Formula & Case & Method & Remark & Core-level Mo 3d5/2 binding energy (from the Fermi level, calibrated to one measured line) [eV] & Core-level Mo 3d5/2 binding-energy shift (relative to the substrate's own line) [eV] \\
\hline
bare Mo(110) & surface Mo atom (bonded to 10 Mo, and to Cl of the adsorbate; level with the adsorbate-free surface's top heavy atom; one of 3 alike) beside intact adsorbed WOCl4, coverage 0.89 per nm² & PBEsol ΔSCF on r²SCAN+rVV10 geometries & its lab check passed, but had no case like this; partly dissociated, with a bond stretched by over 18%; at best metastable, as a reacted form is lower & 227.77 & -0.12 \\